Calculated properties

Q: What does r2SCAN+SOC give for a (001)-oriented GeNbSc surface [I4/mmm] (7.4 Å thick)?
A: The density of states within about 0.2 eV of the Fermi level is 0.527 states/eV per atom.

Q: What does GGA-PBEsol give for yttrium incorporated on the scandium sublattice (Y_Sc) (site 2 of 2) in As5Sc6Te [C2/m] (1 out of 18)?
A: The density of states within about 0.4 eV of the Fermi level is 0.236 states/eV per atom.

Task: estimate the HSE result for a (001) thin film of IrScTi (~8 Å thick, indexed on the ordered crystal's axes, outermost Sc replaced by La) (remark: doubtful).
Answer: work function 2.50 eV

Task: estimate the AM05+U result for I substituting for Se (next to 3 Cr and 1 Mn) in Mn2Cr3AlSe8 [R-3m] (1 in 16).
Answer: calculated widest gap near the Fermi level 0.206 eV and calculated gap between filled and empty levels 0.000 eV

Task: estimate the rVV10 result for an isolated sheet of Te6TiZr2 [C2/m] (2-layer stack).
Answer: work function 5.04 eV

Task: estimate the HSE result for platinum incorporated on the palladium sublattice (Pt_Pd) (site 3 of 3) in HfPd3SeTe7 [P3m1] (1 out of 9).
Answer: density of states within about 0.4 eV of the Fermi level 0.343 states/eV per atom

Task: estimate the PET-OMat-S (machine-learned potential) result for In3S4Se2Y3 [P1] (remark: doubtful: the cells may differ in a second way, such as a distortion that only some of them made, so their differences needn't come from the stated change).
Answer: volume 27.8 Å³/atom

Task: estimate the r2SCAN+SOC result for a (100)-oriented CuGe2Hf surface [P4/nmm] (5.6 Å thick).
Answer: work function 4.42 eV

Task: estimate the GGA-PBEsol result for the (11-20) surface of RuCoNi2 [P-6m2] (5.1 Å film).
Answer: work function 4.61 eV

Task: estimate the r²SCAN result for zinc incorporated on the iron sublattice (Zn_Fe) in AcFeO4Sr [I4mm] (1 out of 5).
Answer: density of states within about 0.4 eV of the Fermi level 0.052 states/eV per atom, spin polarisation near the Fermi level 57.23 %, net spin moment of the cell 19 μB and largest spin moment on one atom 3.768 μB

Q: What does r²SCAN give for AgCa2Cu4Ga3 [C222]?
A: The density of states within about 0.4 eV of the Fermi level is 0.416 states/eV per atom.

Task: estimate the v2-sregTM result for HfZrVTe6 [Cm].
Answer: calculated band gap 0.00 eV